Computed values

Within transition-state theory on RPBE//r²SCAN+rVV10, the reaction Si-H* + HfI4 → Si-HfI3* + HI (ligand exchange on a hydrogen-ended surface) on H-passivated Si(100)-(2×1), each dimer atom bonded to one H (1.18 nm² cell) (remark: not checked against measurements) is found to have a log10 of the reaction rate per free site in s⁻¹ from the gas at 1 Torr and 100 °C of -34.0, a log10 of the reaction rate per free site in s⁻¹ from the gas at 1 Torr and 200 °C of -26.6, a log10 of the reaction rate per free site in s⁻¹ from the gas at 1 Torr and 300 °C of -21.8 and a log10 of the reaction rate per free site in s⁻¹ from the gas at 1 Torr and 400 °C of -18.4.
Within transition-state theory on HSE06-D3(BJ)//r²SCAN+rVV10 with a ωB97M-V cluster correction, the etch step (*O)3SiF + PF3(g) → (*O)2SiF2 + *OPF2 (PF3 breaking the Si-O back bond) on α-cristobalite SiO2(101) with 4.9 single silanols per nm² (1.63 nm² cell) (remark: r2SCAN+rVV10 missed its lab check on barriers) is found to have a log10 of the reaction rate per free site in s⁻¹ from the gas phase at 1 Torr and 25 °C of -30.5, a log10 of the reaction rate per free site in s⁻¹ from the gas phase at 1 Torr and 250 °C of -17.0, a log10 of the reaction rate per free site in s⁻¹ from the gas phase at 1 Torr and 600 °C of -9.5, a log10 of the rate constant in s⁻¹ for reaction from the adsorbed state at 25 °C of -24.1, a log10 of the rate constant in s⁻¹ for reaction from the adsorbed state at 250 °C of -8.8 and a log10 of the rate constant in s⁻¹ for reaction from the adsorbed state at 600 °C of -0.7.
Within transition-state theory on HSE06-D3(BJ)//r²SCAN+rVV10 with a CCSD(T) cluster correction, the etch step (*Ge)2(*GeCl)GeCl + H2O(g) → (*Ge)2(*GeCl)Ge(OH) + HCl(g) (H2O replacing Cl) on chlorine-passivated Ge(100)-2×1 surface with one chlorine atom on each dimer atom (1.28 nm² cell) (remark: r2SCAN+rVV10 missed its lab check on barriers; the products lie above the transition state) is found to have a log10 of the reaction rate per free site in s⁻¹ from the gas phase at 1 Torr and 25 °C of -7.1, a log10 of the reaction rate per free site in s⁻¹ from the gas phase at 1 Torr and 250 °C of -3.3, a log10 of the reaction rate per free site in s⁻¹ from the gas phase at 1 Torr and 600 °C of -1.2, a log10 of the rate constant in s⁻¹ for reaction from the adsorbed state at 25 °C of -4.1, a log10 of the rate constant in s⁻¹ for reaction from the adsorbed state at 250 °C of 2.8 and a log10 of the rate constant in s⁻¹ for reaction from the adsorbed state at 600 °C of 6.4.
Within transition-state theory on RPBE//r²SCAN+rVV10, the reaction Si-H* + HfCl4 → Si-HfCl3* + HCl (ligand exchange on a hydrogen-ended surface) on 4H-SiC(0001), with one H on each top Si atom (0.98 nm² cell) (remark: not checked against measurements; on the hexagonally stacked one of this polytype's two terraces) is found to have a log10 of the reaction rate per free site in s⁻¹ from the gas at 1 Torr and 100 °C of -46.3, a log10 of the reaction rate per free site in s⁻¹ from the gas at 1 Torr and 200 °C of -36.3, a log10 of the reaction rate per free site in s⁻¹ from the gas at 1 Torr and 300 °C of -29.7 and a log10 of the reaction rate per free site in s⁻¹ from the gas at 1 Torr and 400 °C of -25.0.
Within transition-state theory on RPBE//r²SCAN+rVV10, the reaction Ge2H6(g) → Ge2H5* + H* (dissociative adsorption) at neighbouring atoms of two dimers in one row (bare Ge and bare Ge) on clean silicon (001) surface with a 2×1 reconstruction (2.36 nm² cell) (remark: r2SCAN+rVV10 missed its lab check on barriers) is found to have a log10 of the reaction rate per free site in s⁻¹ from the gas at 1 Torr and 400 °C of -2.8, a log10 of the reaction rate per free site in s⁻¹ from the gas at 1 Torr and 600 °C of -1.9, a log10 of the reaction rate per free site in s⁻¹ from the gas at 1 Torr and 800 °C of -1.3 and a log10 of the reaction rate per free site in s⁻¹ from the gas at 1 Torr and 1000 °C of -0.9.